Mg4IrPdGe2 (space group P-6m2, No. 187) by PBEsol => density of states within about 0.4 eV of the Fermi energy 0.205 states/eV per atom
Ni5GaSe8 (space group I-4m2, No. 119), P at the Se position (next to 1 Ga and 3 Ni), sublattice concentration 1/16 by HSE06 => density of states within about 0.4 eV of the Fermi energy 0.454 states/eV per atom
Mg3Ru (space group I4/mmm, No. 139) by vdW-DF3-opt2 => density of states within about 0.4 eV of the Fermi energy 0.567 states/eV per atom
Ba2SrRuO6 (space group R-3, No. 148) by PBEsol (remark: not the ground state) => density of states within about 0.4 eV of the Fermi energy 0.407 states/eV per atom, DOS spin polarization near E_F 68.07 %, maximum local spin moment 1.059 Bohr magnetons
TaWMo2S8 (space group Pm, No. 6) by SOGGA11 => density of states within about 0.4 eV of the Fermi energy 0.251 states/eV per atom
Sn5Ge3Te4 (space group Cm, No. 8) by HSE06 => density of states within about 0.4 eV of the Fermi energy 0.148 states/eV per atom
BaInBi4 (space group F-43m, No. 216), Sb at the Bi position, 25% Sb doping by PBEsol => density of states within about 0.4 eV of the Fermi energy 0.489 states/eV per atom
Al (space group I4/mmm, No. 139), Sb on a lattice site, sublattice concentration 1/36 by BEEF-vdW => density of states within about 0.4 eV of the Fermi energy 0.399 states/eV per atom
Sc3SnCN (space group P-3m1, No. 164) by SCAN+rVV10 (remark: doubtful) => density of states within about 0.4 eV of the Fermi energy 0.345 states/eV per atom
Pt3Al (space group I4/mcm), Li substituting for Al, 25% Li by r²SCAN => density of states within about 0.4 eV of the Fermi energy 0.639 states/eV per atom
U2Fe2Sn (space group P4/mbm, No. 127), In at the Sn position, 16.7% In doping by r²SCAN (remark: doubtful: the average over energy may be far from the value at the Fermi level itself, and can even change the other way) => density of states within about 0.4 eV of the Fermi energy 1.158 states/eV per atom
Mg2Ga5 (space group I4/mmm) by HISS => density of states within about 0.4 eV of the Fermi energy 0.186 states/eV per atom
Nb3In (space group Pm-3n), Ag substituting for In, 1 in 8 by vdW-DF3-opt2 => density of states within about 0.4 eV of the Fermi energy 1.303 states/eV per atom
Zr2ZnGa (space group Fmmm) by r²SCAN => density of states within about 0.4 eV of the Fermi energy 0.626 states/eV per atom
Y2Rh5P2 (space group P4/mmm), neutral Rh vacancy (14-fold site), 36-atom cell by HSE06 => density of states within about 0.4 eV of the Fermi energy 0.312 states/eV per atom
Sc4ZrCu5 (space group P4/mmm), neutral Zr vacancy, 40-atom cell by r2SCAN+D3(BJ) => density of states within about 0.4 eV of the Fermi energy 0.788 states/eV per atom
L12 Fe3Ga, Mo at the Fe position, sublattice concentration 1/24 by HSE12 => density of states within about 0.4 eV of the Fermi energy 0.308 states/eV per atom, DOS spin polarization near E_F -26.70 %, net magnetic moment of the simulation cell (spin only) 63.66 Bohr magnetons, maximum local spin moment 3.064 Bohr magnetons
Ca2MgRh3 (space group P6_3/mmc, No. 194) by HSE06 => density of states within about 0.4 eV of the Fermi energy 0.446 states/eV per atom
Mg2ZrPt3 (space group P4/mmm, No. 123) by HISS => density of states within about 0.4 eV of the Fermi energy 0.345 states/eV per atom
LaRhPdGa2 (space group I-4m2, No. 119), Au at the Pd position, sublattice concentration 1/5 by HSEsol => density of states within about 0.4 eV of the Fermi energy 0.450 states/eV per atom
NiPt5Al2 (space group I4/mmm, No. 139) by r²SCAN => density of states within about 0.4 eV of the Fermi energy 0.514 states/eV per atom, DOS spin polarization near E_F -28.11 %, G_VRH 108.6 GPa, Hill-averaged Young's modulus 282.6 GPa, maximum local spin moment 0.831 Bohr magnetons, isotropic Poisson ratio (VRH) 0.301
Hf2MnO3 (space group P-62c) by PBEsol => density of states within about 0.4 eV of the Fermi energy 0.300 states/eV per atom, maximum local spin moment 3.554 Bohr magnetons, mixing energy relative to HfO and MnO in the P-62m structure -38.48 meV per atom
FeAu3Al2 (space group P4/mmm) by r²SCAN => density of states within about 0.4 eV of the Fermi energy 0.440 states/eV per atom, DOS spin polarization near E_F -43.76 %, maximum local spin moment 3.144 Bohr magnetons
ScIn (space group P4/mmm, No. 123), neutral Sc on the In site, supercell size: 32 atoms by PBEsol => density of states within about 0.4 eV of the Fermi energy 0.947 states/eV per atom